First-principles data

Calculations on the step edge parallel to [011] between (100) terraces of Al in Fm-3m, No. 225 (not reconstructed, height of one monolayer) with LDA on rescaled PBEsol geometries (remark: the same calculation in r2SCAN+rVV10 missed its lab check; not converged with the slab's thickness or the k-mesh) yield a step formation energy per length (extrapolated to an isolated step from terraces 4.3 to 15.6 Å wide) of 43.9 meV/Å.
Calculations on the step edge parallel to [-111] between (211) terraces of Mo in Im-3m, No. 229 (not reconstructed, height of one monolayer) with RPBE on rescaled PBEsol geometries (remark: the same calculation in r2SCAN+rVV10 missed its lab check; depends on the convention for the terraces' area, here their perpendicular projection) yield a step formation energy per length (extrapolated to an isolated step from terraces 6.6 to 15.5 Å wide) of 65.4 meV/Å.
With r2SCAN+rVV10 on rescaled PBEsol geometries, we obtain for the step along [011] on the (100) surface of Rh in Fm-3m (unreconstructed, one layer high) (remark: this method missed its lab check) a step formation energy per length (extrapolated to an isolated step from terraces 4.0 to 14.7 Å wide) of 79.5 meV/Å.